DFT results

## monoclinic Li<sub>2</sub>NiAlO<sub>4</sub> [C2/m, #12], ε<sub>biax</sub> = +1.5% in the (001) plane
optB88-vdW results
DOS within ~0.2 eV of E<sub>F</sub>: 0.207 states/eV per atom
spin polarisation of the electronic states near the Fermi level: 99.92 %
largest local spin magnetic moment μ<sub>spin</sub>: 0.740 μ_B

## hexagonal TaMoSe<sub>2</sub>Te<sub>2</sub> [P-6m2, #187], ε<sub>biax</sub> = +3.6% in the (0001) plane
WC results
DOS within ~0.2 eV of E<sub>F</sub>: 0.595 states/eV per atom

## SnReS4 [P-6m2]
LDA results
DOS within ~0.2 eV of E<sub>F</sub>: 0.373 states/eV per atom

## trigonal Ge<sub>2</sub>SbAuTe<sub>5</sub> [P3m1, #156]
optB88-vdW results
DOS within ~0.2 eV of E<sub>F</sub>: 0.587 states/eV per atom

## rhombohedral Co<sub>3</sub>Mn<sub>2</sub>S<sub>2</sub> [R-3m, #166], ε<sub>biax</sub> = -3% in the (0001) plane
PBE results
DOS within ~0.2 eV of E<sub>F</sub>: 0.766 states/eV per atom
spin polarisation of the electronic states near the Fermi level: 68.14 %
largest local spin magnetic moment μ<sub>spin</sub>: 3.515 μ_B

## In2TeS [R-3m]
r2SCAN results
DOS within ~0.2 eV of E<sub>F</sub>: 0.474 states/eV per atom
Fermi-surface average of v<sub>F</sub>: 7.343 10⁵ m/s

## orthorhombic TiNbSi<sub>2</sub> [Immm, #71], uniaxial strain ε = -3.6% along [010]
r2SCAN results
DOS within ~0.2 eV of E<sub>F</sub>: 0.497 states/eV per atom
Fermi-surface average of v<sub>F</sub>: 5.567 10⁵ m/s

## tetragonal HfZrCo<sub>6</sub>B [P4mm, #99]
PBE results
DOS within ~0.2 eV of E<sub>F</sub>: 0.683 states/eV per atom
spin polarisation of the electronic states near the Fermi level: -64.87 %
largest local spin magnetic moment μ<sub>spin</sub>: 0.719 μ_B

## rhombohedral In<sub>5</sub>AsSb<sub>4</sub> [R3m, #160]
TPSS results
remark: doubtful
DOS within ~0.2 eV of E<sub>F</sub>: 0.035 states/eV per atom

## AuCa3N [No. 221]
revTPSS results
DOS within ~0.2 eV of E<sub>F</sub>: 0.534 states/eV per atom

## tetragonal BiNiO<sub>3</sub> [P4mm, #99], P = 6 GPa
PBEsol results
DOS within ~0.2 eV of E<sub>F</sub>: 0.297 states/eV per atom

## C15 ZrMo<sub>2</sub> [Fd-3m, #227], ε<sub>biax</sub> = +0.8% in the (001) plane
PBEsol results
DOS within ~0.2 eV of E<sub>F</sub>: 0.551 states/eV per atom
total energy per atom referenced to zero strain: 1.776 meV atom⁻¹
mean biaxial stress (tension positive): 1.914 GPa

## trigonal SrZn<sub>2</sub>Sb<sub>2</sub> [P-3m1, #164]
LDA results
DOS within ~0.2 eV of E<sub>F</sub>: 0.044 states/eV per atom

## orthorhombic PdAuAg<sub>2</sub> [Pmm2, #25], ε<sub>biax</sub> = -3% in the (001) plane
PBE results
remark: doubtful: the k-mesh, or the interpolation on it, may be too coarse
DOS within ~0.2 eV of E<sub>F</sub>: 0.291 states/eV per atom
Fermi-surface average of v<sub>F</sub>: 9.514 10⁵ m/s

## WPCl [P-6m2], on the lattice of WPBr
LDA results
DOS within ~0.2 eV of E<sub>F</sub>: 0.868 states/eV per atom

## orthorhombic RuB<sub>2</sub> [Pmmn, #59], uniaxial strain ε = -2.4% along [100]
revPBE results
DOS within ~0.2 eV of E<sub>F</sub>: 0.194 states/eV per atom